vdW-DF gives CuMgAs (P6_3mc) (remark: doubtful: it includes the strain energy of another functional's geometry) a formation enthalpy of -0.25 eV/atom.
DFT-r2SCAN gives Fe4Co4Ni5 (I4/m) a formation enthalpy of -0.07 eV/atom.
DFT-HSE06 predicts that LaSrSi3 (Cmcm) (remark: doubtful: it includes the strain energy of another functional's geometry) has a formation enthalpy of -0.59 eV/atom.
DFT-r2SCAN gives Sn3Pd3Cu5 (Cm) a formation enthalpy of -0.18 eV/atom.